Computed values

When CH3O on Ir(111) is calculated with rev-vdW-DF2, the closest O(ads)–Ir(surf) contact is 2.18 angstrom, the r(C–H) within the adsorbate is 1.10 angstrom and the r(C–O) within the adsorbate is 1.44 angstrom.